Calculated properties

We ran r2SCAN meta-GGA on the Pd-Ni-Ag-In compound PdNiAgIn2 in P3m1 and found that its E_f is -0.2 eV per atom.

We ran r2SCAN+rVV10 on the Zn-Ga compound ZnGa2 in Fm-3m and found that its Drude ħω_p (rms average over x, y and z) is 9.215 eV and its directionally averaged resistivity–mean free path product is 8.103 10⁻¹⁶ Ω m².

We ran r2SCAN meta-GGA on copper(II) metasilicate in Pmma (remark: not the ground state) and found that its net spin moment is 0.2 μ_B/atom.

When ordered AlP0.4As0.6 in I-4m2 ((110) biaxial strain, ε∥ = +2%, ε⊥ = 0) is calculated with DFT (PBEsol), the energy relative to the unstrained structure is 9.123 meV atom⁻¹ and the half-trace of the in-plane stress tensor (compression negative) is 3.210 GPa.

We ran optB88-vdW on Ti2Ir2BiSb (titanium iridium bismuth antimonide) in P-4m2 (remark: without LO-TO splitting) and found that its maximum zone-center phonon frequency (no LO-TO splitting) is 250 1/cm.

When Sc2TiGaC in P4/mmm is calculated with HSE06 hybrid DFT, the cell volume per atom is 16 Å3/atom.

We ran HSE06 hybrid DFT on rock-salt InSe in Fm-3m and found that its cell volume per atom is 25 Å3/atom.

When Ta2Mo5 in I4/mmm is calculated with HSE06 hybrid DFT, the lowest zone-center optical phonon frequency (negative if imaginary) is 75.37 1/cm.